DFT results

Within TASK, near-interfacial V_O in an amorphous HfO2/In2O3 bilayer, both layers amorphous (at a depth of 5.4 Å in amorphous HfO2 from interface 1, 2-fold coordinated by Hf) (remark: one site in one model; shallow levels aren't counted; a nearby site is lower; a lower state of another sort isn't counted; a lower structure may be missing) is found to have a stable charge across the gap of amorphous In2O3 of 2 e.